DFT results

GeNCl (space group Pca2_1) by HSE06 => calculated lowest direct bandgap 4.85 eV
RbNa2AuO2 (rubidium sodium gold oxide) (space group Pnnm) by HSE06 => calculated lowest direct bandgap 3.48 eV
InAlF4 (space group I4/mcm) by r²SCAN => calculated lowest direct bandgap 3.45 eV
Li2SrHfF8 (lithium strontium hafnium fluoride) (space group I-4) by HSE06 => calculated lowest direct bandgap 9.52 eV